Computed values

[HISS] regular Si-Si bond with added OH near the interface of Si4O5N2 on Si(001), 1.0 Å into the Si from interface 1 (remark: one site in one model; a metastable level in HSE06; a lower structure may be missing; its rebonding leaves an atom further out short of a bond; the defect moves or rebonds away from this site; the same calculation in HSE06 missed its lab check): defect level (0/-1) above E_V of silicon = 0.53 eV